Computed values

β-SiC, hydrogen interstitial defect, 3C polytype, charge 0, spin 1/2, about Cs symmetry, nucleus: C with 1 H at 1.08 Å and 3 Si at 1.87 Å, 2.74 Å from the atom with the most spin | r2SCAN on HSE06 geometries (remark: this charge is never the stable one; the cell is far too small for this state) | net spin on the atom (in its Voronoi cell) 0.015 electrons
gas-phase reaction cyclo[CH(SiI3)CHCHCHCH] → Cp + SiI3 | rev-vdW-DF2//PBE0-D3(BJ) (remark: not checked against measurements) | reaction enthalpy at 298 K 251.5 kJ/mol